Computed values

PBEsol run on LaRu2FeO6 (R3, rhombohedral) (remark: doubtful) finished: formation energy from the elements = -1.60 eV/atom